DFT results

hybrid DFT (HSE06) run on 4H-SiC, Ir-for-Si substitution, 4H polytype, charge 0, spin 1/2, on the hexagonal site of Si, about Cs symmetry, nucleus: Si with 4 C at 1.86 to 1.88 Å, 3.11 Å from the atom with the most spin, mean of 2 alike (remark: the isotropic part lacks core polarization) finished: ²⁹Si a_iso = -22.0 MHz, axial component b of the ²⁹Si hyperfine tensor (A∥ = a + 2b) = -1.47 MHz
r2SCAN on HSE06 geometries run on Si, Zn at a substitutional site paired with the Na interstitial, charge 0, spin 1/2, about Cs symmetry, nucleus: Si with 4 Si at 2.33 to 2.35 Å, 3.86 Å from the atom with the most spin (remark: probably depends on the cell's size; the isotropic part lacks core polarization) finished: ²⁹Si a_iso = -8.71 MHz, axial component b of the ²⁹Si hyperfine tensor (A∥ = a + 2b) = -3.80 MHz